Simulation summary

- Cu4In3ScO8 [P2/m]: DFT-PBEsol ⟨d⟩ from the Sc site to its 6 NNs 2.130 Å
- SiO2 [P6222], +1.5% uniaxial strain along [1-100], other dimensions held: DFT-HSE06 theoretical band gap Eg 7.44 eV; vs lab value: unstrained SiO2 (amorphous): band gap 8.9 eV (approximate)
- BaCaTi2O6 [P4/mmm], at 8 GPa: DFT-HSE06 theoretical band gap Eg 3.40 eV
- In2AlAs3 [I-4m2], -2% [110] uniaxial strain: DFT-r2SCAN strain averaged over the two transverse directions 0.705 %